compound; space group; case; theory; remark; result
TiTa2W5; No. 139; point defect Mn_Ti, 1 in every 4 substituted; BEEF-vdW; -; density of states within about 0.4 eV of the Fermi energy 0.729 states/eV per atom
CaCu2O3; Pmmn; Sb substituting for Ca, 1 in 8; HSE; doubtful: the cells may differ in a second way, such as a distortion that only some of them made, so their differences needn't come from the stated change; density of states within about 0.4 eV of the Fermi energy 0.130 states/eV per atom
SrCu2Al3; No. 63; -; TM; -; density of states within about 0.4 eV of the Fermi energy 0.244 states/eV per atom
NbIr3; No. 221; -; r2SCAN+SOC; -; density of states within about 0.4 eV of the Fermi energy 0.397 states/eV per atom
Hf4ZrCu; P4/mmm; Ta substituting for Zr, 1 in 4; r²SCAN; -; density of states within about 0.4 eV of the Fermi energy 0.975 states/eV per atom
Au2Ag; No. 62; point defect Au_Ag (q = 0), supercell of 24 atoms; DFT-LDA; -; density of states within about 0.4 eV of the Fermi energy 0.270 states/eV per atom
Zr7C3N4; No. 8; point defect As_N (site 2 of 4), 1 in every 12 substituted; HSE; -; density of states within about 0.4 eV of the Fermi energy 0.204 states/eV per atom
Nb8AsP7; No. 38; point defect Pb_P (site 4 of 5), 1 in every 14 substituted; r²SCAN; -; density of states within about 0.4 eV of the Fermi energy 0.361 states/eV per atom
Zr5Ga2C3; No. 12; point defect Hf_Zr (site 1 of 3), 1 in every 15 substituted; HSE; -; density of states within about 0.4 eV of the Fermi energy 0.243 states/eV per atom
Ni6HfGe4; P-6m2; neutral Ni vacancy (11-fold site), 33-atom cell; vdW-DF-cx; -; density of states within about 0.4 eV of the Fermi energy 0.520 states/eV per atom
TiPd5Sb; No. 123; -; HSEsol; -; density of states within about 0.4 eV of the Fermi energy 0.382 states/eV per atom
Sc4AsSe3; I4/mmm; P substituting for As, 1 in 4; HSE12; -; density of states within about 0.4 eV of the Fermi energy 0.312 states/eV per atom
TiTaRuCo5; No. 25; point defect V_Ti (q = 0), supercell of 32 atoms; r²SCAN; -; "density of states within about 0.4 eV of the Fermi energy 0.786 states/eV per atom; spin polarization around the Fermi energy -69.62 %; total magnetization of the cell 24.87 μB; largest local spin magnetic moment μ_spin 1.664 μB"
Y2TaNbSi2; No. 115; point defect Y_i (q = 0), supercell of 24 atoms; r²SCAN; -; density of states within about 0.4 eV of the Fermi energy 0.565 states/eV per atom
Bi2O2Te; I4/mmm; H substituting for O, 25% H; HSE; doubtful: the average over energy may be far from the value at the Fermi level itself, and can even change the other way; density of states within about 0.4 eV of the Fermi energy 0.298 states/eV per atom
Ge3Te4; R-3m; -; DFT-LDA; -; density of states within about 0.4 eV of the Fermi energy 0.531 states/eV per atom
W2MoReS8; Imm2; -; HSE; -; density of states within about 0.4 eV of the Fermi energy 0.183 states/eV per atom
Ca2MgPt7P3; No. 119; -; r²SCAN; -; density of states within about 0.4 eV of the Fermi energy 0.309 states/eV per atom
W2TiMoTe8; No. 187; point defect O_i (q = 0), supercell of 36 atoms; HSE; -; density of states within about 0.4 eV of the Fermi energy 0.156 states/eV per atom
Hf2FeIr2CuGa2; No. 115; point defect V_Fe (q = 0), supercell of 32 atoms; r²SCAN; -; "density of states within about 0.4 eV of the Fermi energy 0.474 states/eV per atom; spin polarization around the Fermi energy -2.11 %; total magnetization of the cell 3.596 μB; largest local spin magnetic moment μ_spin 2.214 μB"
CoPtCu2; P4mm; Pd substituting for Pt, 1 in 8; GGA-PBEsol; -; "density of states within about 0.4 eV of the Fermi energy 0.790 states/eV per atom; spin polarization around the Fermi energy -48.04 %; total magnetization of the cell 15.05 μB; largest local spin magnetic moment μ_spin 1.721 μB"
RuCoNi6Si8; No. 6; -; r²SCAN; -; density of states within about 0.4 eV of the Fermi energy 0.277 states/eV per atom
Sc2Pd5Au5; C2/m; -; rVV10; -; density of states within about 0.4 eV of the Fermi energy 0.328 states/eV per atom
VMoSb4; Cm; Re substituting for Mo, 1 in 6; r2SCAN+SOC; -; density of states within about 0.4 eV of the Fermi energy 0.502 states/eV per atom